CoF4 [R-3]; r2SCAN+U; ΔHf: -1.68 eV atom⁻¹
CaMgH4 [Cmc21]; r2SCAN meta-GGA; ΔHf: -0.46 eV atom⁻¹
MoCr3Mg2O8 [R-3m]; r2SCAN meta-GGA; ΔHf: -2.48 eV atom⁻¹
WCaSrBaO6 [Cm]; r2SCAN meta-GGA; ΔHf: -3.05 eV atom⁻¹
CrAsO4 [I41md]; GGA-PBE; ΔHf: -1.47 eV atom⁻¹; vs experiment: CrAsO4 (phase not stated): formation enthalpy -1062.1 kJ/mol (298.15 K)
SnLaLiP2 [C2/m]; r2SCAN meta-GGA; ΔHf: -0.95 eV atom⁻¹
MoRe4Al5 [P4/n]; GGA-PBE; ΔHf: -0.30 eV atom⁻¹
Sr2TlO3Cl [P-6m2]; r2SCAN meta-GGA; ΔHf: -2.26 eV atom⁻¹